Simulation summary

crystal & symmetry & system & theory & remark & result \\
\hline
NiFe$_5$ & P4/mmm, tetragonal & -3% uniaxial strain along [001] & PBEsol+DMFT & not the ground state & largest local d moment surviving at long times in the paramagnet 1.899 μB; maximum short-time (τ = 0) d-shell moment 2.430 μB; quasiparticle mass enhancement 4.076 \\
Ta3MoN4 & P-6m2 & - & PBEsol+DMFT & - & largest local d moment surviving at long times in the paramagnet 0.110 μB; maximum short-time (τ = 0) d-shell moment 1.663 μB; quasiparticle mass enhancement 1.056 \\
palladium monogermanide & P2$_1$3, cubic & - & PBEsol+DMFT & - & largest local d moment surviving at long times in the paramagnet 0.000 μB; maximum short-time (τ = 0) d-shell moment 0.758 μB; quasiparticle mass enhancement 1.016 \\
Zr3NiO & Cmcm & +1.5% biaxial strain in the (010) plane, other dimensions held & PBEsol+DMFT & - & largest local d moment surviving at long times in the paramagnet 0.025 μB; maximum short-time (τ = 0) d-shell moment 1.060 μB; quasiparticle mass enhancement 1.059 \\
CoPtGeSi & Pmn2$_1$, orthorhombic & - & PBEsol+DMFT & - & largest local d moment surviving at long times in the paramagnet 0.090 μB; maximum short-time (τ = 0) d-shell moment 1.363 μB; quasiparticle mass enhancement 1.218 \\
D022 VAl3 & I4/mmm & - & PBEsol+DMFT & - & largest local d moment surviving at long times in the paramagnet 0.165 μB; maximum short-time (τ = 0) d-shell moment 1.844 μB; quasiparticle mass enhancement 1.254 \\
nickel monosilicide & Pmmn, orthorhombic & - & PBEsol+DMFT & - & largest local d moment surviving at long times in the paramagnet 0.019 μB; maximum short-time (τ = 0) d-shell moment 0.968 μB; quasiparticle mass enhancement 1.114 \\
AlNiCo$_2$ & P4/mmm, tetragonal & at 12 GPa & PBEsol+DMFT & - & largest local d moment surviving at long times in the paramagnet 0.682 μB; maximum short-time (τ = 0) d-shell moment 1.529 μB; quasiparticle mass enhancement 2.011 \\
rock salt niobium carbide & - & -1% biaxial strain in the (110) plane & PBEsol+DMFT & - & largest local d moment surviving at long times in the paramagnet 0.061 μB; maximum short-time (τ = 0) d-shell moment 1.654 μB; quasiparticle mass enhancement 1.057 \\
Ti$_2$Hf$_3$Sc & P$\bar{6}$2m, hexagonal & - & PBEsol+DMFT & - & largest local d moment surviving at long times in the paramagnet 0.159 μB; maximum short-time (τ = 0) d-shell moment 1.656 μB; quasiparticle mass enhancement 1.089 \\
SnPdSeS$_2$ & C2/m, monoclinic & - & PBEsol+DMFT & - & largest local d moment surviving at long times in the paramagnet 0.000 μB; maximum short-time (τ = 0) d-shell moment 0.815 μB \\
NiIr & Pm$\bar{3}$m, cubic & - & PBEsol+DMFT & - & largest local d moment surviving at long times in the paramagnet 0.104 μB; maximum short-time (τ = 0) d-shell moment 1.069 μB; quasiparticle mass enhancement 1.203 \\
MoHfTi$_2$C$_4$ & P2/m, monoclinic & - & PBEsol+DMFT & - & largest local d moment surviving at long times in the paramagnet 0.110 μB; maximum short-time (τ = 0) d-shell moment 1.727 μB; quasiparticle mass enhancement 1.069 \\
VP & I41md & - & PBEsol+DMFT & - & largest local d moment surviving at long times in the paramagnet 0.097 μB; maximum short-time (τ = 0) d-shell moment 1.835 μB; quasiparticle mass enhancement 1.203 \\
Ti2CuAg3 & P-6m2 & +0.75% biaxial strain in the (11-20) plane & PBEsol+DMFT & - & largest local d moment surviving at long times in the paramagnet 0.324 μB; maximum short-time (τ = 0) d-shell moment 1.715 μB; quasiparticle mass enhancement 1.264 \\
CoTa$_2$ & I4/mcm, tetragonal & - & PBEsol+DMFT & - & largest local d moment surviving at long times in the paramagnet 0.078 μB; maximum short-time (τ = 0) d-shell moment 1.434 μB; quasiparticle mass enhancement 1.076 \\
AuZnRhSc & Pmmm, orthorhombic & - & PBEsol+DMFT & - & largest local d moment surviving at long times in the paramagnet 0.014 μB; maximum short-time (τ = 0) d-shell moment 1.129 μB; quasiparticle mass enhancement 1.025 \\
molybdenum phosphide & Cmcm, orthorhombic & - & PBEsol+DMFT & - & largest local d moment surviving at long times in the paramagnet 0.118 μB; maximum short-time (τ = 0) d-shell moment 1.736 μB; quasiparticle mass enhancement 1.102 \\
C11b molybdenum digermanide & - & - & PBEsol+DMFT & - & largest local d moment surviving at long times in the paramagnet 0.000 μB; maximum short-time (τ = 0) d-shell moment 1.711 μB; quasiparticle mass enhancement 1.067 \\
MnCaSiCO$_6$ & R3, rhombohedral & - & PBEsol+DMFT & - & largest local d moment surviving at long times in the paramagnet 4.868 μB; maximum short-time (τ = 0) d-shell moment 4.881 μB \\
NiIrCoAl & Pmmm, orthorhombic & - & PBEsol+DMFT & - & largest local d moment surviving at long times in the paramagnet 0.703 μB; maximum short-time (τ = 0) d-shell moment 1.565 μB; quasiparticle mass enhancement 1.742 \\
TiAgZnIn & Cmm2 & - & PBEsol+DMFT & - & largest local d moment surviving at long times in the paramagnet 0.429 μB; maximum short-time (τ = 0) d-shell moment 1.736 μB; quasiparticle mass enhancement 1.358 \\
Cu$_2$BeMgF$_8$ & P$\bar{1}$, triclinic & - & PBEsol+DMFT & - & largest local d moment surviving at long times in the paramagnet 0.977 μB; maximum short-time (τ = 0) d-shell moment 0.990 μB \\
FeIrSrB$_2$ & I$\bar{4}$m2, tetragonal & - & PBEsol+DMFT & - & largest local d moment surviving at long times in the paramagnet 0.648 μB; maximum short-time (τ = 0) d-shell moment 1.781 μB; quasiparticle mass enhancement 1.578 \\
D03 GaFe$_3$ & Fm$\bar{3}$m, cubic & - & PBEsol+DMFT & - & largest local d moment surviving at long times in the paramagnet 2.353 μB; maximum short-time (τ = 0) d-shell moment 2.630 μB \\
Pd4Se & P-421c & - & PBEsol+DMFT & - & largest local d moment surviving at long times in the paramagnet 0.027 μB; maximum short-time (τ = 0) d-shell moment 0.694 μB; quasiparticle mass enhancement 1.083 \\
manganese aluminum boride MAB phase & Cmmm, orthorhombic & +2% uniaxial strain along [100], other dimensions held & PBEsol+DMFT & - & largest local d moment surviving at long times in the paramagnet 0.532 μB; maximum short-time (τ = 0) d-shell moment 1.894 μB; quasiparticle mass enhancement 1.685 \\
2H-barium nickelate & P6$_3$/mmc, hexagonal & +1% biaxial strain in the (0001) plane & PBEsol+DMFT & - & largest local d moment surviving at long times in the paramagnet 0.000 μB; maximum short-time (τ = 0) d-shell moment 1.181 μB \\
Ru$_2$O$_5$ & C2/m, monoclinic & - & PBEsol+DMFT & - & largest local d moment surviving at long times in the paramagnet 0.177 μB; maximum short-time (τ = 0) d-shell moment 1.671 μB; quasiparticle mass enhancement 1.208 \\
NiHfP & P$\bar{6}$m2, hexagonal & +2.4% biaxial strain in the (0001) plane & PBEsol+DMFT & - & largest local d moment surviving at long times in the paramagnet 0.037 μB; maximum short-time (τ = 0) d-shell moment 0.990 μB; quasiparticle mass enhancement 1.081 \\
NiAl2S4 & C2/m & - & PBEsol+DMFT & - & largest local d moment surviving at long times in the paramagnet 1.788 μB; maximum short-time (τ = 0) d-shell moment 1.856 μB \\
Ti2C & Pbcn & - & PBEsol+DMFT & - & largest local d moment surviving at long times in the paramagnet 0.088 μB; maximum short-time (τ = 0) d-shell moment 1.581 μB; quasiparticle mass enhancement 1.154 \\